Computed values

Crystal & System & Functional & Remark & q$_{TS}$(Si) of the reacting atom (Bader) [e] & q$_{TS}$(F) of the reacting atom (Bader) [e] & q$_{TS}$(H) of the reacting atom (Bader) [e] \\
\hline
non-crystalline SiO$_2$ with 4.1 F atoms per square nanometre & ligand transfer F* + Hhfac → hfac* + HF, which hands hfac to a top Si atom (originally bonded to 3 O and 1 F), surface area of 1.45 nm² per cell & r2SCAN+rVV10 & one patch of a glass that a learned potential made & 3.38 & -0.80 & 0.69 \\